- ZnTe(100)/SrS(100) interface: r2SCAN+rVV10 work of separation W$_{sep}$ 0.69 J/m2, shortest interatomic distance across the interface 2.37 Å, interface dipole potential 1.62 eV
- c-BN(110)/Cu$_{2}$O(110) interface: r2SCAN+rVV10 work of separation W$_{sep}$ 1.58 J/m2, shortest interatomic distance across the interface 1.53 Å, interface dipole potential 1.02 eV
- GaN/Al0.1875Ga0.8125N on ZnO(0001): HSE06 + spin-orbit coupling (remark: this method failed a lab check: barrier for holes) valence band offset of the first layer with respect to the second layer 0.109 eV
- PdSe(100)/Te(10$\bar{1}$0) interface: r2SCAN+rVV10 with HSE06 band edges valence band offset of the film with respect to the substrate -0.68 eV, conduction band offset of the film with respect to the substrate -0.19 eV
- Ge(110)/SrH$_{2}$(100) interface: r2SCAN+rVV10 work of separation W$_{sep}$ 1.24 J/m2, shortest interatomic distance across the interface 1.60 Å, interface dipole potential 0.26 eV
- P4/mmm MnPd(001) on Cmc21 BaMgF4(010): r2SCAN+rVV10 (remark: this method failed a lab check: work of separation) work of separation W$_{sep}$ 0.54 J/m2
- amorphous Hf0.7Pr0.3O1.35N0.34 on GaN: r2SCAN with hybrid band edges (remark: a learned potential made the glass; 4f levels left out) VBO (barrier for holes from the semiconductor into the insulator) -0.154 eV
- HfTe$_{2}$(0001)/WSe$_{2}$(0001) interface: r2SCAN+rVV10 (remark: this method failed a lab check: work of separation) work of separation W$_{sep}$ 0.30 J/m2